Computed values

EAM (force field) run on monoclinic Co4Pd3Pt2Ni4 (space group Cm) finished: volume per atom = 12.5 Å3/atom
rVV10 run on trigonal Mg3Pt2PdGa3 (space group P31m), neutral gallium vacancy defect, supercell of 27 atoms finished: density of states N(E) averaged over approximately EF ± 0.4 eV = 0.343 states/eV per atom
LDA run on tetragonal RuAl8(0 0 1) surface (space group I4/mmm), film thickness 7.8 Å (remark: doubtful: it includes the strain energy of another functional's geometry) finished: surface energy σ = 1.41 J m⁻²
HSE06 run on tetragonal ordered BeSe0.5Te0.5 (space group I-42d), phosphorus dopant on a selenium site, 1-in-16 replacement finished: substitution energy = 2.45 eV
HSE06 run on triclinic ordered Mg0.25Cd0.5Zn0.25Te (space group P1), silver dopant on a magnesium site, 1-in-4 replacement finished: theoretical widest gap in the density of states around EF = 1.771 eV, theoretical electronic gap between occupied and empty levels = 0.000 eV
PBEsol run on 211 MAX phase Ti2AlC finished: cell parameter a = 3.037 Å, unit cell dimension c = 13.64 Å [measured: a = 3.04 Å (Cr2AlC type)]
PET-OMAD-S (machine-learned potential) run on Nb8Al (space group Fmmm), neutral Nb-on-Al antisite, 36-atom cell, Al-rich finished: E_f = 0.02 eV
r2SCAN run on cubic dicesium sodium yttrium hexachloride (Cs2NaYCl6) (space group Fm-3m), neutral cesium vacancy defect, vs. pure elements, 30 atoms/cell (remark: doubtful: it includes the strain energy of another functional's geometry) finished: E_f = 6.26 eV
HSE06 run on orthorhombic dibismuth tetroxide (BiO2) (space group Pnna), tin dopant on a bismuth site (site 1 of 2), 1-in-16 replacement (remark: doubtful: it includes the strain energy of another functional's geometry) finished: substitution energy = 0.59 eV
r2SCAN run on monoclinic ordered W0.5Mo0.5S0.5Se1.5 (space group Pm), 2D slab, 2-layer stack finished: theoretical minimum direct band gap = 1.312 eV
HSE06 run on tetragonal HgGeSb2(1 1 0) surface (space group I-42d), film thickness 4.5 Å finished: theoretical VBM–CBM gap = 0.81 eV
SevenNet-0 (machine-learned potential) run on cubic AgSbH6 (space group Fm-3m) finished: bulk modulus = 107 GPa